DFT results

Cl migration by the interstitial mechanism in TaN (P-62m) (at rest Cl takes a site of N and pushes that atom out, in the slowest direction, nearly isotropic) was studied in r2SCAN + harmonic transition-state theory (remark: not checked against measurements; the small cell strains the interstitial, raising its energy; the small cell strains the saddle, raising its energy; one saddle of the network is mostly a move of host atoms, with an assumed prefactor; a lower path may have been missed; most of the impurity would be trapped at vacancies, so a measured diffusivity would be lower), where its log10 of the diffusivity in m²/s (100 °C) equals -63.1, its log10 of the diffusivity in m²/s (400 °C) equals -37.7, its log10 of the diffusivity in m²/s (800 °C) equals -26.0, its activation energy of diffusion (Arrhenius slope at 400 °C) equals 4.20 eV and its log10 of the diffusion prefactor D0 in m²/s (400 °C) equals -6.2. Within RPBE + harmonic transition-state theory, diffusion of interstitial H in Ni (Fm-3m) (ferromagnetic state, no tunneling correction) (remark: this method missed its lab check on activation energies) is found to have a log10 of the diffusivity in m²/s (100 °C) of -12.2, a log10 of the diffusivity in m²/s (400 °C) of -9.5, a log10 of the diffusivity in m²/s (800 °C) of -8.4, an activation energy of diffusion (Arrhenius slope at 400 °C) of 0.43 eV and a log10 of the diffusion prefactor D0 in m²/s (400 °C) of -6.3. Within r2SCAN+rVV10 + harmonic transition-state theory on rescaled r2SCAN geometries and vibrations, diffusion of interstitial H in Zr (P6_3/mmc) (tunneling neglected, along the fastest diffusion direction, almost isotropic) (remark: the same calculation in r2SCAN missed its lab check on activation energies) is found to have a log10 of the diffusivity in m²/s (100 °C) of -12.7, a log10 of the diffusivity in m²/s (400 °C) of -9.8, a log10 of the diffusivity in m²/s (800 °C) of -8.4, an activation energy of diffusion (Arrhenius slope at 400 °C) of 0.49 eV and a log10 of the diffusion prefactor D0 in m²/s (400 °C) of -6.1. Diffusion of interstitial C in NiAl (Pm-3m) was studied in PBEsol + harmonic transition-state theory on rescaled r2SCAN geometries and vibrations (remark: not checked against measurements), where its log10 of the diffusivity in m²/s (100 °C) equals -11.7, its log10 of the diffusivity in m²/s (400 °C) equals -9.5, its log10 of the diffusivity in m²/s (800 °C) equals -8.4, its activation energy of diffusion (Arrhenius slope at 400 °C) equals 0.37 eV and its log10 of the diffusion prefactor D0 in m²/s (400 °C) equals -6.7. Within r2SCAN+rVV10 + harmonic transition-state theory on rescaled r2SCAN geometries and vibrations, P migration by the interstitial mechanism in Rh (Fm-3m) (remark: not checked against measurements; the small cell strains the saddle, raising its energy; most of the impurity would be trapped at vacancies, so a measured diffusivity would be lower) is found to have a log10 of the diffusivity in m²/s (100 °C) of -35.4, a log10 of the diffusivity in m²/s (400 °C) of -22.3, a log10 of the diffusivity in m²/s (800 °C) of -16.3, an activation energy of diffusion (Arrhenius slope at 400 °C) of 2.17 eV and a log10 of the diffusion prefactor D0 in m²/s (400 °C) of -6.1. Within r2SCAN + harmonic transition-state theory, diffusion of interstitial F in Pt (Fm-3m) (remark: not checked against measurements; run without spin, though r2SCAN would give the crystal moments; most of the impurity would be trapped at vacancies, so a measured diffusivity would be lower) is found to have a log10 of the diffusivity in m²/s (100 °C) of -15.7, a log10 of the diffusivity in m²/s (400 °C) of -11.5, a log10 of the diffusivity in m²/s (800 °C) of -9.5, an activation energy of diffusion (Arrhenius slope at 400 °C) of 0.70 eV and a log10 of the diffusion prefactor D0 in m²/s (400 °C) of -6.3. Diffusion of interstitial H in TiC (Fm-3m) (excl. tunneling effects) was studied in r2SCAN+rVV10 + harmonic transition-state theory on rescaled r2SCAN geometries and vibrations (remark: not checked against measurements; most of the impurity would be trapped at vacancies, so a measured diffusivity would be lower), where its log10 of the diffusivity in m²/s (100 °C) equals -11.9, its log10 of the diffusivity in m²/s (400 °C) equals -9.5, its log10 of the diffusivity in m²/s (800 °C) equals -8.2, its activation energy of diffusion (Arrhenius slope at 400 °C) equals 0.43 eV and its log10 of the diffusion prefactor D0 in m²/s (400 °C) equals -6.2. Within PBEsol + harmonic transition-state theory on rescaled r2SCAN geometries and vibrations, an extra C atom in amorphous Ta36Si14N50 (mean over cells, no tunneling) (remark: not checked against measurements; the glass itself settled at a site, which makes this unsure; mostly host atoms move at a saddle, so the prefactor is poor; for H in metallic glasses such barriers are mostly above the measured ones; a learned potential made the glass; may be off by several orders of magnitude) is found to have a log10 of the diffusivity in m²/s (25 °C) of -53.9, a log10 of the diffusivity in m²/s (100 °C) of -44.4 and a log10 of the diffusivity in m²/s (400 °C) of -27.6. Within PBEsol + harmonic transition-state theory on rescaled r2SCAN geometries and vibrations, an extra H atom in amorphous Pd80Si20 (mean over cells, no tunneling) (remark: the same calculation in r2SCAN missed its lab check on diffusion barriers; for H in metallic glasses such barriers are mostly above the measured ones; a learned potential made the glass; may be off by several orders of magnitude) is found to have a log10 of the diffusivity in m²/s (25 °C) of -14.3, a log10 of the diffusivity in m²/s (100 °C) of -12.8 and a log10 of the diffusivity in m²/s (400 °C) of -10.1. Diffusion of interstitial F in Ru2Al3 (I4/mmm) (highest-D direction, (001) in-plane) was studied in r2SCAN + harmonic transition-state theory (remark: not checked against measurements; the barrier differs much at the rougher settings that chose the path; most of the impurity would be trapped at vacancies, so a measured diffusivity would be lower), where its log10 of the diffusivity in m²/s (100 °C) equals -15.4, its log10 of the diffusivity in m²/s (400 °C) equals -11.8, its log10 of the diffusivity in m²/s (800 °C) equals -10.2, its activation energy of diffusion (Arrhenius slope at 400 °C) equals 0.59 eV and its log10 of the diffusion prefactor D0 in m²/s (400 °C) equals -7.4. Within RPBE + harmonic transition-state theory on rescaled r2SCAN geometries and vibrations, diffusion of interstitial O in Ti2N (P4_2/mnm) (slowest diffusion direction, parallel to the (001) plane) (remark: not checked against measurements; one saddle of the network is mostly a move of host atoms, with an assumed prefactor) is found to have a log10 of the diffusivity in m²/s (100 °C) of -42.6, a log10 of the diffusivity in m²/s (400 °C) of -26.4, a log10 of the diffusivity in m²/s (800 °C) of -19.0, an activation energy of diffusion (Arrhenius slope at 400 °C) of 2.68 eV and a log10 of the diffusion prefactor D0 in m²/s (400 °C) of -6.4. Diffusion of interstitial Cl in TiN (Fm-3m) (resting state: Cl_N + kicked-out N) was studied in r2SCAN+rVV10 + harmonic transition-state theory on rescaled r2SCAN geometries and vibrations (remark: not checked against measurements; the small cell strains the interstitial, raising its energy; the small cell strains the saddle, raising its energy; most of the impurity would be trapped at vacancies, so a measured diffusivity would be lower), where its log10 of the diffusivity in m²/s (100 °C) equals -45.1, its log10 of the diffusivity in m²/s (400 °C) equals -28.3, its log10 of the diffusivity in m²/s (800 °C) equals -20.6, its activation energy of diffusion (Arrhenius slope at 400 °C) equals 2.77 eV and its log10 of the diffusion prefactor D0 in m²/s (400 °C) equals -7.6. Within PBEsol + harmonic transition-state theory on rescaled r2SCAN geometries and vibrations, diffusion of interstitial C in Ni2Si (Pnma) (direction of minimum diffusion coefficient: [100]) (remark: not checked against measurements) is found to have a log10 of the diffusivity in m²/s (100 °C) of -24.3, a log10 of the diffusivity in m²/s (400 °C) of -16.0, a log10 of the diffusivity in m²/s (800 °C) of -12.2, an activation energy of diffusion (Arrhenius slope at 400 °C) of 1.37 eV and a log10 of the diffusion prefactor D0 in m²/s (400 °C) of -5.7. Within r2SCAN+rVV10 + harmonic transition-state theory on rescaled r2SCAN geometries and vibrations, diffusion of interstitial N in IrAl (Pm-3m) (remark: not checked against measurements; the real crystal is probably full of vacancies, unlike this ideal one; most of the impurity would be trapped at vacancies, so a measured diffusivity would be lower) is found to have a log10 of the diffusivity in m²/s (100 °C) of -14.4, a log10 of the diffusivity in m²/s (400 °C) of -11.0, a log10 of the diffusivity in m²/s (800 °C) of -9.4, an activation energy of diffusion (Arrhenius slope at 400 °C) of 0.57 eV and a log10 of the diffusion prefactor D0 in m²/s (400 °C) of -6.7. Diffusion of interstitial O in TiSi2 (Cmcm) (in the direction of most rapid transport, [001]) was studied in r2SCAN+rVV10 + harmonic transition-state theory on rescaled r2SCAN geometries and vibrations (remark: not checked against measurements; most of the impurity would be trapped at vacancies, so a measured diffusivity would be lower; reaching this path from the most stable site may cost more), where its log10 of the diffusivity in m²/s (100 °C) equals -15.8, its log10 of the diffusivity in m²/s (400 °C) equals -11.6, its log10 of the diffusivity in m²/s (800 °C) equals -9.6, its activation energy of diffusion (Arrhenius slope at 400 °C) equals 0.70 eV and its log10 of the diffusion prefactor D0 in m²/s (400 °C) equals -6.3. H migration by the interstitial mechanism in Mo3Si (Pm-3n) (no tunneling) was studied in PBEsol + harmonic transition-state theory on rescaled r2SCAN geometries and vibrations (remark: not checked against measurements), where its log10 of the diffusivity in m²/s (100 °C) equals -10.1, its log10 of the diffusivity in m²/s (400 °C) equals -8.5, its log10 of the diffusivity in m²/s (800 °C) equals -7.9, its activation energy of diffusion (Arrhenius slope at 400 °C) equals 0.24 eV and its log10 of the diffusion prefactor D0 in m²/s (400 °C) equals -6.7.